We ran HSE06 on Ba1 Ca5 O18 Sr2 Ta4 in P-6, #174 (remark: doubtful: it includes the strain energy of another functional's geometry) and found that its ΔE_mix vs. P63/m Ba₃SrTa₂O₉ and P63/m Ca₃SrTa₂O₉ is -2.038 meV/atom.
We ran PBEsol on Ba5 Ca1 O18 Sr2 Ta4 in P-6, #174 (remark: doubtful: the cell and its end members may not have kept one structure) and found that its ΔE_mix vs. P63/m Ba₃SrTa₂O₉ and P63/m Ca₃SrTa₂O₉ is 30.93 meV/atom.